{"compound": "MgCdSi2As4", "space_group": "I-4", "method": "r2SCAN meta-GGA", "highest zone-centre vibration of the computed cell [cm⁻¹]": 389.6, "energy of mixing from MgSiAs2 and CdSiAs2 in the I-42d structure [meV/atom]": -1.576}
{"compound": "AlIn3N4", "space_group": "Pm-3m", "method": "DFT (PBEsol)", "highest zone-centre vibration of the computed cell [cm⁻¹]": 543.4}
{"compound": "CeHf3O8", "space_group": "Pm-3m", "method": "DFT (PBEsol)", "highest zone-centre vibration of the computed cell [cm⁻¹]": 677.3}
{"compound": "Zn4SO3", "space_group": "P-43m", "method": "DFT-LDA", "highest zone-centre vibration of the computed cell [cm⁻¹]": 498.3}
{"compound": "Pb2HfTiO6", "space_group": "I4/m", "method": "r2SCAN meta-GGA", "highest zone-centre vibration of the computed cell [cm⁻¹]": 807.5}
{"compound": "Al3GaN2P2", "space_group": "Pm", "method": "DFT (PBEsol)", "highest zone-centre vibration of the computed cell [cm⁻¹]": 648.7, "energy of mixing from Ga2NP and Al2NP in the Pmn21 structure [meV/atom]": 35.74}
{"compound": "CsRbK2Nb4O12", "space_group": "I4/mmm", "method": "r2SCAN+rVV10", "highest zone-centre vibration of the computed cell [cm⁻¹]": 816.5}
{"compound": "Pb6ZnSnSe3Te5", "space_group": "Amm2", "method": "SevenNet-0 (machine-learned potential)", "highest zone-centre vibration of the computed cell [cm⁻¹]": 131.1}
{"compound": "Sn2Ge2Hf3SiO16", "space_group": "Pmm2", "method": "SevenNet-l3i5 (machine-learned potential)", "highest zone-centre vibration of the computed cell [cm⁻¹]": 834.2, "energy of mixing from SnGeSi2O8 and SnGeHf2O8 in the Imm2 structure [meV/atom]": 30.08}
{"compound": "Mg2Zn2SiGeO8", "space_group": "Cm", "method": "MACE-MPA-0 (machine-learned potential)", "highest zone-centre vibration of the computed cell [cm⁻¹]": 878.6, "energy of mixing from MgZnGeO4 and MgZnSiO4 in the C2/m structure [meV/atom]": -1.589}
{"compound": "BaCaCu4O4", "space_group": "I-4m2", "method": "MACE-MPA-0+D3(BJ) (machine-learned potential)", "highest zone-centre vibration of the computed cell [cm⁻¹]": 595.7}
{"compound": "Sn3PbSe4", "space_group": "Pm-3m", "method": "DFT (PBEsol)", "highest zone-centre vibration of the computed cell [cm⁻¹]": 107.3, "energy of mixing from SnSe and PbSe in the Fm-3m structure [meV/atom]": 4.233}
{"compound": "La2YNbO7", "space_group": "Ama2", "method": "SevenNet-0+D3(BJ) (machine-learned potential)", "highest zone-centre vibration of the computed cell [cm⁻¹]": 782.0}
{"compound": "BaPbHfZrO6", "space_group": "Pmmm", "method": "MACE-MPA-0 (machine-learned potential)", "highest zone-centre vibration of the computed cell [cm⁻¹]": 746.8}
{"compound": "RuTeSe", "space_group": "P213", "method": "PET-OMat-S (machine-learned potential)", "highest zone-centre vibration of the computed cell [cm⁻¹]": 240.9, "energy of mixing from RuTe2 and RuSe2 in the Pa-3 structure [meV/atom]": 7.251}
{"compound": "Mg3ZnCd6In6", "space_group": "P1", "method": "PET-OMat-S (machine-learned potential)", "highest zone-centre vibration of the computed cell [cm⁻¹]": 172.5}